Computed values

r2SCAN+D3(BJ) predicts that a freestanding sheet of HfVS₂Se₂ (Cm, No. 8) (1L) has an energy of cleavage of 0.38 J/m2. r2SCAN+D3(BJ) predicts that a freestanding sheet of Janus SnSSe (P3m1, No. 156) (1L) has an energy of cleavage of 0.29 J/m2. PET-OMat-S+D3(BJ) (machine-learned potential) gives a freestanding sheet of Sn₂TeSe₆ (C2/m, No. 12) (1L) an energy of cleavage of 0.37 J/m2. rVV10 predicts that a freestanding sheet of CdBr₂ (cadmium bromide) (R-3m, No. 166) (thickness of 4 layers) has an energy of cleavage of 0.27 J/m2. rVV10 gives a freestanding sheet of diindium pentatelluride(II) (C2/c, No. 15) (1L) an energy of cleavage of 0.38 J/m2. r2SCAN+D3(BJ) gives a freestanding sheet of PtSSe (P-3m1, No. 164) (1L) an energy of cleavage of 0.43 J/m2. MACE-MPA-0+D3(BJ) (machine-learned potential) gives a freestanding sheet of CdI₂ (cadmium iodide) (P-3m1, No. 164) (thickness of 2 layers) an energy of cleavage of 0.23 J/m2. rVV10 predicts that a freestanding sheet of Hf₂TiSe₆ (P-31m, No. 162) (1L) has an energy of cleavage of 0.40 J/m2.